First-principles data

## CaF2 (Pnma), (010) surface, 7.1 Å film
PET-MAD-S 1.6 (machine-learned potential) results
specific surface energy: 0.7 J m⁻²
experiment: CaF2 (Fm-3m): surface energy 0.45 J/m² (experimental)